The (100) surface of Rh2PtIn (I4/mmm) (slab thickness = 6.0 Å) was studied in HSE06, where its density of states within about 0.2 eV of the Fermi energy equals 0.660 states/eV per atom.

An Ir_{Co} center in Hf5Co2Pt (Fmmm) (1 out of 8) was studied in PBEsol, where its density of states within about 0.4 eV of the Fermi energy equals 1.054 states/eV per atom.

Within HSE06, the (11-20) surface of CsCaInBr6 (P312) (slab thickness = 7.2 Å) is found to have a calculated minimum direct band gap of 3.701 eV.

A (100) film of CsCdAs (about 9 Å thick (on the ordered crystal's own axes), with P for the outermost As) was studied in HISS, where its calculated minimum direct band gap equals 1.302 eV.

Within r2SCAN, CoNi3Al4 (Pmmm) is found to have a density of states within about 0.4 eV of the Fermi energy of 0.481 states/eV per atom.

An Ir_{Se} center (site 3 of 3) in ZrSe3 (zirconium triselenide) (P2_1/m) (1 out of 24) was studied in MACE-MPA-0 (machine-learned potential) (remark: doubtful: it includes the strain energy of another functional's geometry), where its substitution energy equals 3.19 eV.

The (0001) surface of Mg2Sc2Ag3 (R-3m) (7.1 Å film) was studied in HSE06 (remark: doubtful), where its WF equals 3.72 eV.

ordered CuI2Br0.5Cl0.5 (Pm) was studied in r2SCAN, where its mass per unit volume equals 4.911 g/cc, its mean NN distance equals 2.468 Å, its cell parameter a equals 4.073 Å, its lattice constant b equals 12.14 Å, its cell length c equals 5.265 Å and its angle between the a and c axes of the conventional cell equals 103.0 degrees.